Computed values

- bilayer of H-MoSTe (S-Mo-Te from the bottom) in AbA CaC stacking, stacking listed bottom to top, anions in uppercase: optB86b-vdW (remark: not checked against measurements; rough, as the gap is nearly or fully closed) electrostatic potential step (vacuum above minus below) 2575.6 mV, interlayer shear mode of rigid layers 15.0 cm-1, interlayer breathing mode of rigid layers 29.5 cm-1
- an antiparallel bilayer of CdI2-type ZnBr2 on ZrS2 midway between AbC AcB and AbC BaC stacking, sites lettered from the bottom, anions in capitals, strained to a common lattice: optB86b-vdW (remark: not checked against measurements) electrostatic potential step (vacuum above minus below) 103.3 mV
- bilayer of GaSe-type Ga2SeTe (Te-Ga-Ga-Se from the bottom) on ZrSe2 in AbC CbbC stacking, stacking sequence read from the bottom up, capital letters denote anions, lattice-matched by strain: optB86b-vdW (remark: not checked against measurements; rough, as the gap is nearly or fully closed) electrostatic potential step (vacuum above minus below) 38.7 mV
- SnSSe/ZrS2 van der Waals bilayer midway between AbC AbC and AbC BcA stacking, upper SnSSe layer with S facing ZrS2, Se facing vacuum and Sn in between, stacking sequence read from the bottom up, capital letters denote anions, lattice-matched by strain: optB86b-vdW (remark: not checked against measurements) electrostatic potential step (vacuum above minus below) 308.8 mV
- bilayer of GaSe-type Ga2SSe (S-Ga-Ga-Se from the bottom) in AbbA CaaC stacking, stacking listed bottom to top, anions in uppercase: rev-vdW-DF2 (remark: not checked against measurements) electrostatic potential step (vacuum above minus below) 509.3 mV, interlayer shear mode of rigid layers 13.8 cm-1, interlayer breathing mode of rigid layers 26.9 cm-1
- PtSSe-GaS heterobilayer in AbbA BcA stacking with PtSSe uppermost, its Se atoms at the interface, Pt in the middle and S outermost, stacking sequence read from the bottom up, capital letters denote anions, lattice-matched by strain: rev-vdW-DF2 (remark: not checked against measurements) electrostatic potential step (vacuum above minus below) -867.4 mV, interlayer shear mode of rigid layers 15.0 cm-1, interlayer breathing mode of rigid layers 26.8 cm-1
- HfSSe (S-Hf-Se from the bottom) on HfSe2 bilayer with both layers on AbC sites, stacking sequence read from the bottom up, capital letters denote anions, lattice-matched by strain: HSE06-D3(BJ) on r2SCAN+rVV10 geometries (remark: not checked against measurements) electrostatic potential step (vacuum above minus below) -33.0 mV
- bilayer with ZrSe2 below and ZrSSe above, AbC BaC stacking, ZrSSe layered S-Zr-Se from the bottom, stacking sequence read from the bottom up, capital letters denote anions, lattice-matched by strain: optB86b-vdW (remark: not checked against measurements) electrostatic potential step (vacuum above minus below) -85.1 mV, interlayer shear mode of rigid layers 13.7 cm-1, interlayer breathing mode of rigid layers 33.6 cm-1